DFT results

AuAsP2Se7 (space group C2) was studied in DFT (PBE), where its m_h* (harmonic average over directions) equals 0.868 m₀.
scandium sodium fluoride (ScNaF4) (space group R-3m) (+2.4% uniaxial deformation along [0001], cell otherwise fixed) was studied in DFT (PBEsol) (remark: doubtful), where its m_h* (harmonic average over directions) equals 2.774 m₀.
Within DFT (PBEsol), calcium strontium tin oxide (CaSrSn2O6) (space group P4/mmm) (at a pressure of 3 GPa) (remark: doubtful) is found to have a m_h* (harmonic average over directions) of 1.022 m₀.
Within DFT (PBEsol), ordered Cd0.8Hg0.2Te (space group Imm2) (+1.5% uniaxial deformation along [100], cell otherwise fixed) (remark: doubtful: the gap is so narrow that the bands may be inverted) is found to have a m_h* (harmonic average over directions) of 0.094 m₀.
calcium zinc fluoride (Ca3ZnF8) (space group Cmmm) (under biaxial strain of -3.6% in the (100) plane, other dimensions fixed) was studied in DFT (PBE) (remark: doubtful), where its m_h* (harmonic average over directions) equals 4.027 m₀.
Ga3N4Sb (space group Cm) was studied in r2SCAN+rVV10, where its m_h* (harmonic average over directions) equals 0.874 m₀.
Within DFT (PBE), Sc4Ga3BN8 (space group Pm) is found to have a m_h* (harmonic average over directions) of 1.269 m₀.
TlAg3Se2 (space group C2/m) (-0.8% biaxial strain in the (001) plane) was studied in r2SCAN meta-GGA (remark: doubtful), where its m_h* (harmonic average over directions) equals 0.348 m₀.
monoclinic zirconia (space group P21/c) (-2% (001) biaxial strain) was studied in DFT (PBEsol) (remark: doubtful), where its m_h* (harmonic average over directions) equals 3.354 m₀.
Within rev-vdW-DF2, ordered Sn0.75Ge0.25O (space group C2/m) is found to have a m_h* (harmonic average over directions) of 1.513 m₀.
AlB2GaN4 (space group Amm2) (+1% [100] uniaxial strain) was studied in DFT (PBEsol), where its m_h* (harmonic average over directions) equals 0.616 m₀, its E_strain equals 1.115 meV atom⁻¹ and its σ (uniaxial, tension positive) equals 4.627 GPa.
A free-standing 2D crystal of zinc chloride was studied in DFT (PBE), where its m_h* (harmonic average over directions) equals 1.126 m₀ and its average in-plane Young's modulus Y_2D equals 30.42 N/m.
Within DFT (PBE), mercury zinc telluride (Hg2ZnTe3) (space group C2) (+2% (001) biaxial strain) (remark: doubtful) is found to have a m_h* (harmonic average over directions) of 0.535 m₀.
Within DFT (PBE), ordered Sn0.5Ge0.5S (space group Pmn21) is found to have a m_h* (harmonic average over directions) of 0.362 m₀.
calcium beryllium nitride (CaBe2N2) (space group P-3m1) was studied in DFT-LDA, where its m_h* (harmonic average over directions) equals 0.559 m₀.
Within DFT (PBEsol), potassium gold sulfide (KAu3S2) (space group C2/m) (remark: doubtful) is found to have a m_h* (harmonic average over directions) of 1.764 m₀.